First-principles data

* ZnNaSeH [R-3m], +0.75% biaxial strain parallel to (11-20): vdW-DF3-opt2 theoretical band gap 1.98 eV
* cobalt monoboride [Cmcm], [010]–[100] shear strain: +1.12%: HSE06 hybrid DFT theoretical band gap 0.00 eV; vs experimental value: unstrained CoB (Pnma): band gap = 0 eV (a metal, no gap)